Simulation summary

Crystal, Symmetry, System, Method, Remark, Result
TaNbVC₂, R3m, under uniaxial strain of +2.25% in the [0001] direction, PET-OMAD-S (machine-learned potential), -, "E(ε) − E(0) 5.802 meV/atom; uniaxial stress (+ tensile, − compressive) 6.696 GPa"
Cu₃Mn, Pmmm, biaxially strained by +3% in the (001) plane, PBEsol, doubtful, E(ε) − E(0) 15.73 meV/atom
dhcp palladium, P6₃/mmc, biaxially strained by +3% in the (0001) plane, PET-OMat-S (machine-learned potential), -, E(ε) − E(0) 18.24 meV/atom; ⟨σ∥⟩ (tension positive) 5.829 GPa
silicon carbide, P6₃mc, biaxially strained by +1% in the (0001) plane, Tersoff (force field), -, E(ε) − E(0) 3.753 meV/atom; ⟨σ∥⟩ (tension positive) 5.703 GPa